Computed values

OH-terminated α-cristobalite SiO2(101) with 4.9 single Si-OH groups per nm², band of the Mo-O stretch of O bonded to Mo (one mode per cell) at the reacting site before the step O-MoOCl3* + H2S → O-MoOCl2(SH)* + HCl (earlier: MoOCl4 binds at O-H and loses Cl as HCl), cell area 1.6 nm² | rev-vdW-DF2 (remark: not checked against measurements) | surface-normal component of the infrared intensity per cell: 9.5 km/mol